| Crystal | Symmetry | Case | Method | Result |
|---|---|---|---|---|
| Zn2In2NbN5 (zinc indium niobium nitride) | Pna21 | - | r2SCAN | formation energy from the elements -0.39 eV per atom |
| magnesium nitride (Mg3N2) | Ia-3 | - | r2SCAN | magnetic moment 0.00 μB/atom |
| Bi2CoO4 | Fddd | - | r2SCAN | magnetic moment 0.00 μB/atom |
| La3CuO5 (lanthanum copper oxide) | R3m | - | r2SCAN | formation energy from the elements -3.12 eV per atom |
| Cu2Co2Pd12S7 | P-43m | double counting: fixed, bands: pbesol, kelvin: 600 | PBEsol+DMFT at 600 K with a fixed double counting, paramagnetic | Eg (DMFT, paramagnetic) 0.0 eV; DFT+DMFT mass enhancement factor 2.82; electronic specific heat coefficient γ per formula unit from dynamical mean-field theory 78.1 mJ/(mol K²); maximum persistent local magnetic moment along one axis in the paramagnetic state (DMFT) 1.46 μ_B; largest instantaneous local magnetic moment along one axis from DMFT 1.84 μ_B |
| Al2Ge (aluminum germanide) | P-4m2 | - | r2SCAN | calculated density 3.11 g/cm^3; energy relative to the most stable decomposition products 214 meV per atom; atomisation energy per atom 3.47 eV per atom; DOS at EF 0.49 per eV per atom |
| MgSi2P2S2 | Fdd2 | - | r2SCAN | formation energy from the elements -0.72 eV per atom |
| CaZrN2 (calcium zirconium nitride) | R-3m | - | r²SCAN+rVV10 | calculated density 5.02 g/cm^3; atomisation energy per atom 6.28 eV per atom |
| HfTi6Mn8Al | Pm-3m | - | r2SCAN | atomic volume 14.9 Å3/atom |
| TiGeMoS4 | Pbcm | - | r²SCAN+rVV10 | atomic volume 18.1 Å3/atom |
| NbSiSe3 | R-3 | - | r²SCAN+rVV10 | highest magnetic moment on any atom 1.04 μ_B; magnetisation μ0M 0.00 T; energy of the lowest non-ferromagnetic order relative to the ferromagnetic state -61 meV per magnetic atom |
| V2Se9 (vanadium selenide) | C2/c | - | r²SCAN+DMFT at 600 K | relative contribution of one type of magnetic ion to the states at the poorer band edge (DMFT) 0.00 % |
| Fe23O32 (iron oxide) | Cm | - | r²SCAN+U | calculated density 4.96 g/cm^3; energy relative to the most stable decomposition products 35 meV per atom |
| Pd3Se2 (palladium selenide) | R32 | - | r2SCAN | atomic volume 18.9 Å3/atom |
| ScTiO3 (scandium titanium oxide) | R-3 | - | r²SCAN+U | atomic volume 11.2 Å3/atom |
| Ba5Fe8Ru2As10 (barium iron ruthenium arsenide) | I4/m | - | r2SCAN | atomic volume 21.2 Å3/atom |